When a beryllium-for-carbon substitution in 4H-carborundum (4H polytype, charge +1, spin 3/2, on the quasi-cubic site of C, about C3v symmetry, nucleus: Si with 4 C at 1.87 to 1.89 Å, 4.79 Å from the atom with the most spin, mean of 6 alike) is calculated with r2SCAN on HSE06 geometries (remark: this charge is never the stable one; the isotropic part lacks core polarization), the ²⁹Si Fermi contact term is -3.27 MHz and the b(²⁹Si) (A∥ = a + 2b) is -0.94 MHz.